Calculated properties

compound	case	method	remark	initial-state Ga 1s core-level binding energy shift relative to the Ga average in the defect-free film [eV]	initial-state chemical shift of the Ga 1s XPS binding energy from the same atom's defect-free value [eV]
non-crystalline In-Ga oxide of metal composition In:Ga = 1:5	Ga atom (bonded to 4 O; 3.30 Å from the defect) at interstitial H (charge +1; as a hydroxyl; nearest metals Ga at 2.4 Å, Ga at 2.6 Å, Ga at 2.9 Å, Ga at 2.9 Å and In at 3.1 Å)	DFT-r2SCAN	not checked against measurements; a learned potential made the glass; includes a lasting rearrangement of the glass; without the cell's charged background, about 0.2 eV higher per unit of positive charge; with the core hole its sign may differ	0.12	-0.01
non-crystalline Ga-Zn oxide of metal composition Ga:Zn = 5:1	Ga atom (bonded to 4 O; 3.62 Å from the defect) at an O vacancy (charge +2; the missing O was bonded to 2 Ga and 1 Zn; nearest metals Ga at 1.8 Å, Zn at 2.4 Å, Ga at 2.5 Å, Ga at 3.2 Å and Ga at 3.5 Å)	DFT-r2SCAN	not checked against measurements; a learned potential made the glass; without the cell's charged background, about 0.2 eV higher per unit of positive charge; with the core hole its sign may differ	0.47	0.24
non-crystalline In-Ga oxide of metal composition In:Ga = 1:2	Ga atom (bonded to 4 O; 3.97 Å from the defect) at an O vacancy holding one H (charge +1; as H on metal; the missing O was bonded to 1 In and 2 Ga; nearest metals Ga at 1.7 Å, In at 2.2 Å, Ga at 2.4 Å, In at 3.2 Å and Ga at 3.6 Å)	DFT-r2SCAN	not checked against measurements; a learned potential made the glass; without the cell's charged background, about 0.2 eV higher per unit of positive charge; with the core hole its sign may differ	-0.01	0.09
amorphous In-Ga-Zn oxide (In:Ga:Zn = 1:4:1)	Ga atom (bonded to 5 O; 3.72 Å from the defect) at an O vacancy with one H 2.6 Å away (charge -1; as H on metal; the missing O was bonded to 1 In and 2 Ga; the metals nearest to the vacant site are Ga at 1.4 Å, In at 1.9 Å, Ga at 2.1 Å, Zn at 3.1 Å and Ga at 3.4 Å)	DFT-r2SCAN	not checked against measurements; a learned potential made the glass; metals trap two of the electrons, and in HSE06 such forms are almost never as stable as charge +1; without the cell's charged background, about 0.2 eV higher per unit of positive charge; with the core hole its sign may differ	-0.22	0.03
amorphous oxide with a metal composition of In:Ga:Zn = 1:2:1	Ga atom (bonded to 4 O; 3.45 Å from the defect) at an O vacancy (charge 0; the missing O was bonded to 1 In and 2 Zn; nearest metals Zn at 1.6 Å, In at 1.6 Å, Zn at 1.9 Å, Ga at 3.4 Å and Ga at 3.6 Å)	DFT-r2SCAN	not checked against measurements; a learned potential made the glass; with the core hole its sign may differ	0.39	-0.10
amorphous Ga-Zn oxide (Ga:Zn = 2:1)	Ga atom (with a share of the trapped electrons; neighbours O at 1.85, 1.90 and 1.94 Å; H at 1.94 Å; nearest metal Ga at 2.45 Å; 1.68 Å from the defect) at an O vacancy holding one H (charge -1; as H on metal; the missing O was bonded to 3 Ga; nearest metals Ga at 1.7 Å, Ga at 1.8 Å, Ga at 2.2 Å, Zn at 2.9 Å and Ga at 3.1 Å)	DFT-r2SCAN	not checked against measurements; a learned potential made the glass; metals trap two of the electrons; without the cell's charged background, about 0.2 eV higher per unit of positive charge; with the core hole its sign may differ	0.09	-0.07